[DFT (PBE)] Sc4InAl3N8 (C2/m): cell parameter a = 13.68 Å, b = 3.078 Å, lattice constant c = 10.30 Å
[r2SCAN+D3(BJ)] WAsBr (P63mc): cell parameter a = 3.280 Å, lattice constant c = 13.40 Å, crystal density = 9.009 g/cm3, mean nearest-neighbor separation = 2.566 Å, mean layer spacing = 6.700 Å
[DFT (PBE)] NbSi5C6 (P3m1), B-for-C substitution (BC) (site 4 of 6), 1 in 24: density of states within about 0.4 eV of the Fermi energy = 0.224 states/eV per atom
[DFT (PBEsol)] BiSb3 (R3m), Ga-for-Sb substitution (GaSb) (next to 6 Sb), 1 in 21: substitution energy E_sub = 0.25 eV
[DFT (PBE)] RuWO4 (Cmmm), under -2% of biaxial strain in the (010) plane ({110} on the underlying tetragonal axes): cell parameter a = 6.681 Å, b = 6.964 Å, lattice constant c = 2.774 Å
[DFT (PBE)] Ni2CoFe4 (R-3m), (0001) face, 11.5 Å film: work function = 3.93 eV
[PET-OMat-S (machine-learned potential)] ordered Sn0.25Ge0.75 (R3m), neutral vacancy on the Sn sublattice (VSn), 28-atom cell, Sn-rich: formation energy = 1.99 eV
[PBE+D3(BJ)] PbSiGe2 (R3m), (11-20) face, 8.3 Å film (remark: doubtful): density of states within about 0.2 eV of the Fermi energy = 0.214 states/eV per atom